Task: estimate the LAK + Landauer transport result for nickel on the Al sublattice at the Σ5 (210)[001] symmetric tilt grain boundary in L1₂-ordered Al3Sc (with 2.68 solute atoms per square nanometre) (remark: the same calculation in r2SCAN missed its lab check on pure metals' clean boundaries; may not be converged).
Answer: ΔRA relative to the clean boundary 0.97 fΩ m², specific resistance 2.53 fΩ m², mean reflection coefficient for electrons 59.2 % and Landauer conductance per unit area 0.2343 ×10¹⁵ S/m²

Q: What does rev-vdW-DF2 on r2SCAN+rVV10 geometries give for one Ar atom in OSG (SiCOH) with two methyl groups per three Si atoms (modeled as Si27C18O45H54) (lowest-energy site in one cell, centered 2.79 Å from the nearest atom of the pristine glass, shortest contact Ar–H 2.89 Å) (remark: not checked against measurements; the glass is a bond-switching model)?
A: The dissolution energy (referenced to the free gas, negative if favorable) is -0.23 eV.